Computed values

## Sr$_2$Cu$_3$AgTe$_4$ [C222]
r2SCAN results
conduction-band effective mass: 0.26 m_e

## Rb$_5$BrI$_4$ [I4/mmm]
mBEEF results
conduction-band effective mass: 0.41 m_e

## Al4P2AsSb [R3m]
PBEsol results
remark: doubtful: the gap is so narrow that the bands may be inverted
conduction-band effective mass: 0.33 m_e

## InY2AlN4 [I-4]
vdW-DF3-opt2 results
conduction-band effective mass: 0.36 m_e

## Cd$_5$SeTe$_4$ [I$\bar{4}$]
r2SCAN results
conduction-band effective mass: 0.09 m_e

## Na$_3$AuO [Pm$\bar{3}$m]
WC results
conduction-band effective mass: 0.23 m_e

## CsCaLaI$_6$ [P312]
HSE06 results
remark: doubtful
conduction-band effective mass: 1.87 m_e

## AgZn$_2$AlTe$_4$ [I$\bar{4}$2m]
mBJ results
conduction-band effective mass: 0.17 m_e

## CaAgI$_2$Br [C2]
r2SCAN+D3(BJ) results
conduction-band effective mass: 0.33 m_e

## Sr2ScTaO6 [P4/mmm]
PBEsol results
conduction-band effective mass: 0.57 m_e

## Mg$_4$ZnCdSe$_6$ [C2/m]
WC results
remark: doubtful
conduction-band effective mass: 0.24 m_e

## Mg$_2$LaTaO$_6$ [C2/m]
r2SCAN+D3(BJ) results
conduction-band effective mass: 0.62 m_e